DFT results

Within DFT-LDA, TlBiTe$_{2}$ (space group R3m) is found to have a calculated E$_{g}$ (direct) of 0.270 eV.